Simulation summary

At the DFT-r2SCAN level, As3 Ga3 In1 Sb1 (Cm) shows a hole effective mass (harmonic mean over directions) of 0.064 m₀. According to DFT-PBE, a (001)-oriented film of intermetallic TiCu (approximately 12 Å thick, with Zr on the outermost Ti sites) has a calculated E_gap of 0.00 eV. At the DFT (LDA) level, a (100)-oriented film of intermetallic NbV (approximately 8 Å thick, with W on the outermost V sites) (remark: doubtful) shows a WF of 4.16 eV. According to DFT-PBE, the (11-20) surface of Cd5SSe2Te2 (R3m) (4.5 Å film) has a surface energy of 0.17 J m⁻². According to DFT (LDA), hexagonal NbSi2 has a near-Fermi-level density of states (DOS, window half-width ≈ 0.2 eV) of 0.356 states/eV per atom. At the DFT-PBE level, a neutral Mo-on-S antisite in a sheet of MoS2 (36-atom cell) (remark: doubtful) shows a VBM depth below vacuum of 4.77 eV. According to MACE-MPA-0 (machine-learned potential), Pb1 S1 Se2 Sn2 (P3m1) has an incompressibility of 45 GPa. According to DFT-r2SCAN, Al4ZrTiO10 (Amm2) has a hole effective mass (harmonic mean over directions) of 1.123 m₀, a modulus of rigidity (Hill average) of 88.59 GPa, a Hill Young's modulus EH of 229.5 GPa, a Hill-averaged Poisson ratio of 0.295, an isotropic aggregate VP of 8.765 km/s and a transverse acoustic velocity vT in polycrystalline form of 4.724 km/s. According to DFT-PBE, the (001) facet of orthorhombic CoP (d_slab = 5.5 Å) has a near-Fermi-level density of states (DOS, window half-width ≈ 0.2 eV) of 0.672 states/eV per atom. According to DFT-PBE, the (11-20) facet of Mg2 S1 Se1 (R3m) (d_slab = 6.2 Å) has a VBM depth below vacuum of 5.93 eV. At the DFT-PBEsol level, the (100) facet of Al1 As4 Ga4 Sb1 (Imm2) (d_slab = 8.3 Å) shows a VBM depth below vacuum of 4.74 eV. At the HSE06@PBE level, a Pt substitutional on Li in B1 LiCl (1 out of 16) (remark: doubtful) shows a calculated widest gap in the density of states around EF of 2.306 eV. When undoped LiCl (NaCl structure, Fm-3m) is measured, the band gap is 9.4 eV. According to HSE06@PBE, a two-dimensional crystal of As1 O4 P1 (Pnma) (layer count 2) has a VBM depth below vacuum of 10.08 eV. At the DFT-PBEsol level, the (100) facet of lithium vanadium aluminum oxide Li2VAlO4 (Pmmn) (d_slab = 8.1 Å) shows a max. atomic spin moment ms of 1.385 μB. According to PBE+D3(BJ), a two-dimensional crystal of vanadium selenide VSe2 (P-3m1) (layer count 2) (remark: not the ground state) has a near-Fermi-level density of states (DOS, window half-width ≈ 0.2 eV) of 0.650 states/eV per atom, a spin polarisation near the Fermi level of -7.12 % and a max. atomic spin moment ms of 0.401 μB. According to MACE-MPA-0 (machine-learned potential), the (001) facet of tetragonal rutile SnO2 (d_slab = 4.9 Å) has a surface energy of 1.97 J m⁻².